Simulation summary

With GGA-PBEsol, we obtain for the intermetallic WPd2(013) surface in Immm, orthorhombic a work function of 5.06 eV.